{"formula": "Au2SrSe2", "sg": "I41/amd, no. 141", "xc": "r²SCAN+rVV10", "formation enthalpy [eV atom⁻¹]": -0.93}
{"formula": "pyrite-type PtBi2", "sg": "Pa-3", "xc": "DFT (r2SCAN)", "formation enthalpy [eV atom⁻¹]": -0.27}
{"formula": "Al4Co25", "sg": "I-43m, no. 217", "xc": "DFT (r2SCAN)", "formation enthalpy [eV atom⁻¹]": -0.07}
{"formula": "BP4S3Br3", "sg": "P21/m, no. 11", "xc": "r²SCAN+D4", "formation enthalpy [eV atom⁻¹]": -0.32}
{"formula": "Mg2SiO4", "sg": "P-3m1", "xc": "DFT (r2SCAN)", "formation enthalpy [eV atom⁻¹]": -3.01, "experiment": "Mg2SiO4 (Pnma): formation enthalpy = -2174 kJ/mol, or -3.2189 eV/atom (298 K)"}
{"formula": "Ge3Te4", "sg": "R-3m, no. 166", "xc": "rev-vdW-DF2", "formation enthalpy [eV atom⁻¹]": -0.06}
{"formula": "PtFe8", "sg": "I4/mmm, no. 139", "xc": "DFT (r2SCAN)", "formation enthalpy [eV atom⁻¹]": -0.11}
{"formula": "ZrVI6", "sg": "P-31m", "xc": "r²SCAN+D4", "formation enthalpy [eV atom⁻¹]": -1.01}
{"formula": "Pd7Mn", "sg": "Fm-3m, no. 225", "xc": "DFT (r2SCAN)", "formation enthalpy [eV atom⁻¹]": -0.20}
{"formula": "InLa2Ge2", "sg": "P4/mbm, no. 127", "xc": "DFT (r2SCAN)", "formation enthalpy [eV atom⁻¹]": -0.87}
{"formula": "Pd2Au5", "sg": "C2/c", "xc": "DFT (r2SCAN)", "formation enthalpy [eV atom⁻¹]": -0.08}
{"formula": "Os6La4O19", "sg": "I23, no. 197", "xc": "DFT-PBEsol", "formation enthalpy [eV atom⁻¹]": -1.96}
{"formula": "Ca2Sb", "sg": "I4/mmm", "xc": "r²SCAN+rVV10", "formation enthalpy [eV atom⁻¹]": -1.07}
{"formula": "Al2CuAsSe2", "sg": "I-4m2, no. 119", "xc": "r²SCAN+rVV10", "formation enthalpy [eV atom⁻¹]": -0.68}
{"formula": "ZnBeSi2P4", "sg": "I-4, no. 82", "xc": "r²SCAN+rVV10", "formation enthalpy [eV atom⁻¹]": -0.41}
{"formula": "Fe7Li5O12", "sg": "C2, no. 5", "xc": "r²SCAN+U", "formation enthalpy [eV atom⁻¹]": -1.84}